## Mn$_{3}$As in Cmcm
r2SCAN results
one-dimensional rms displacement of Mn atoms at 0 K: 0.047 Å
one-dimensional rms displacement of As atoms at 0 K: 0.040 Å